Relaxed structures from a DFT study of the aqueous cleavage of the Si-Ge bond of SiH(GeH3)(OH)-GeH3 (a cluster model of SiGe) by F⁻ with NH4⁺; 3 further explicit waters, its parts already together

They can include metastable forms and fragments. Learned potentials proposed many of the starting structures.

The reactants' complex (1 F, 2 Ge, 18 H, 1 N, 4 O and 1 Si atoms, singlet), relaxed in B3LYP-D4 in a continuum of water:
27
pbc="F F F"
O -0.574 1.219 -1.026
Si -1.136 -0.061 -1.915
Ge 0.504 -1.785 -2.197
Ge -3.077 -0.953 -0.834
F 1.852 1.544 -0.484
N 2.254 -0.626 0.972
O 1.423 2.791 1.789
O -1.091 1.579 1.678
O -0.287 -0.995 2.135
H 0.423 1.344 -0.865
H -1.538 0.413 -3.271
H 0.003 -2.813 -3.235
H 1.856 -1.228 -2.694
H 0.763 -2.54 -0.877
H -3.843 -1.892 -1.792
H -4.045 0.165 -0.387
H -2.702 -1.775 0.419
H 2.152 0.229 0.354
H 1.329 -0.834 1.419
H 2.547 -1.431 0.41
H 2.957 -0.453 1.698
H 1.637 2.402 0.899
H 1.425 3.751 1.657
H -0.26 2.079 1.854
H -1.074 1.481 0.699
H -0.634 -0.072 2.021
H -0.862 -1.54 1.575

The products' complex (1 F, 2 Ge, 18 H, 1 N, 4 O and 1 Si atoms, singlet), relaxed in B3LYP-D4 in a continuum of water:
27
pbc="F F F"
O -1.039 -0.811 0.348
Si -2.057 0.304 0.852
Ge -1.011 2.053 2.125
Ge 0.948 2.346 -1.508
F -3.16 -0.362 1.884
N 1.591 -0.838 0.826
O -0.478 -1.353 -2.191
O 2.24 -1.204 -1.934
O -1.237 -3.431 0.919
H 0.527 -0.808 0.714
H -2.917 0.858 -0.232
H 0.323 1.577 2.744
H -0.693 3.287 1.252
H -1.907 2.541 3.287
H 1.741 1.803 -2.711
H 0.875 3.881 -1.595
H -0.475 1.766 -1.53
H 1.653 1.943 -0.204
H 1.924 0.04 1.235
H 2.004 -0.96 -0.124
H 1.866 -1.618 1.43
H -0.747 -1.155 -1.247
H -0.798 -2.25 -2.364
H 1.267 -1.273 -2.117
H 2.507 -0.366 -2.341
H -1.742 -3.516 1.741
H -1.205 -2.453 0.742

An intermediate (1 F, 2 Ge, 18 H, 1 N, 4 O and 1 Si atoms, singlet), relaxed in B3LYP-D4 in a continuum of water:
27
pbc="F F F"
O -1.502 -2.146 0.954
Si -0.671 -1.822 -0.618
Ge -1.986 0.142 -1.069
Ge 1.473 -1.752 0.457
F 0.275 -1.53 -2.213
N 0.932 2.49 -0.467
O -1.351 -0.2 2.783
O 1.49 0.786 -2.625
O 0.747 1.408 2.109
H -2.425 -2.428 0.858
H -1.139 -3.092 -1.242
H -3.502 -0.193 -1.002
H -1.781 1.254 -0.011
H -1.752 0.815 -2.446
H 2.316 -2.991 0.049
H 2.326 -0.529 0.045
H 1.43 -1.761 2.005
H 0.044 2.957 -0.679
H 1.152 1.807 -1.234
H 0.851 2.011 0.465
H 1.672 3.197 -0.42
H -1.439 -0.929 2.105
H -2.172 0.309 2.709
H 2.439 0.595 -2.667
H 1.058 -0.094 -2.489
H 1.534 0.879 2.309
H -0.018 0.815 2.333

An intermediate (1 F, 2 Ge, 18 H, 1 N, 4 O and 1 Si atoms, singlet), relaxed in B3LYP-D4 in a continuum of water:
27
pbc="F F F"
O 1.246 -0.199 1.175
Si 1.029 -1.72 1.742
Ge 0.869 -3.279 -0.062
Ge -2.494 -0.411 0.071
F 2.403 -2.105 2.553
N 1.597 0.395 -1.552
O -0.255 1.787 1.941
O -0.012 3.418 -0.237
O -0.901 1.578 -2.082
H 1.521 0.171 -0.533
H -0.027 -1.766 2.776
H -0.235 -4.318 0.209
H 0.55 -2.544 -1.377
H 2.206 -4.032 -0.239
H -1.5 -1.567 0.563
H -3.821 -1.274 0.306
H -2.563 0.289 1.52
H 0.683 0.572 1.517
H 0.696 0.817 -1.874
H 1.783 -0.468 -2.075
H 2.365 1.056 -1.708
H -0.201 2.422 1.18
H -1.145 1.391 1.871
H -0.566 4.212 -0.206
H -0.388 2.866 -0.963
H -1.321 1.729 -2.944
H -1.521 0.981 -1.571
